Compound	Space group	System	Method	Remark	Result
ordered AuMg0.5Zn0.5	P4/mmm, No. 123	-	r²SCAN	-	volume 16.5 Å³/atom
WTi4	C2/m, No. 12	-	PET-OMAD-S (machine-learned potential)	-	bulk modulus 123 GPa
AuAsO2	P21/m, No. 11	-	r²SCAN	doubtful: it relaxed to a cell whose proportions differ from the given one's by over 8%	volume 15.6 Å³/atom
Hf2SiN	Immm, No. 71	-	PBEsol+SOC	-	density of states within about 0.2 eV of the Fermi level 0.490 states/eV per atom
Sr2PtCuP2	Amm2, No. 38	-	r²SCAN	-	lattice constant a 8.849 Å; lattice constant b 4.090 Å; lattice constant c 7.091 Å; density 6.416 g/cm³; mean distance to the nearest neighbour 2.644 Å; mean distance from Pt to its 3 nearest neighbours 2.362 Å
Ca2Au	Cmce, No. 64	uniaxial ε_[100] = +1%, ε_⊥ = 0	BLYP	-	density of states within about 0.2 eV of the Fermi level 0.832 states/eV per atom
ordered Mg0.5Hg0.5S	P3m1, No. 156	uniaxial ε_[1-100] = +2.25%, ε_⊥ = 0	r²SCAN	-	calculated smallest direct gap 0.870 eV
Te2Se	R3m, No. 160	+1.2% biaxial strain parallel to (0001)	rev-vdW-DF2	-	volume 31.0 Å³/atom